Relaxed structures from a DFT study of a free-standing 0.8 nm diameter [100] nanowire of W2N (I41/amd); 18 atoms per repeat

They can include metastable forms, forms that only their symmetry keeps from distorting, and reference structures, such as a clean host or a free molecule. Many lattices were held, and may come from another functional.

A wire (6 N and 12 W atoms), relaxed in PBEsol:
18
Lattice="4.2964 0 0 0 18.5 0 0 -9.25 16.0215" pbc="T F F"
N 2.148 4.625 4.098
W 2.148 2.94 5.105
W 0 4.625 5.108
W 2.148 6.31 5.105
W 0 2.69 6.82
W 0 6.56 6.819
N 2.148 2.414 7.038
N 2.148 6.836 7.038
W 2.148 4.625 7.171
W 0 4.625 8.85
N 0 2.414 8.983
N 0 6.836 8.983
W 2.148 2.69 9.202
W 2.148 6.56 9.202
W 0 2.94 10.916
W 2.148 4.625 10.914
W 0 6.31 10.916
N 0 4.625 11.923

A wire (6 N and 12 W atoms), relaxed in r2SCAN:
18
Lattice="4.2964 0 0 0 18.5 0 0 -9.25 16.0215" pbc="T F F"
N 2.148 4.625 4.067
W 2.148 2.942 5.1
W 0 4.625 5.082
W 2.148 6.307 5.1
W 0 2.683 6.799
W 0 6.567 6.799
N 2.148 2.385 7.03
N 2.148 6.865 7.03
W 2.148 4.625 7.179
W 0 4.625 8.842
N 0 2.385 8.992
N 0 6.865 8.991
W 2.148 2.683 9.223
W 2.148 6.567 9.223
W 0 2.943 10.922
W 2.148 4.625 10.94
W 0 6.308 10.922
N 0 4.625 11.954
